First-principles data

In3SbP2 [I-4m2], -0.5% biaxial strain in the (110) plane
functional: LDA+SOC
E_strained − E_unstrained: 0.338 meV/atom
direction-averaged in-plane stress σ_ip (positive for tension): -0.396 GPa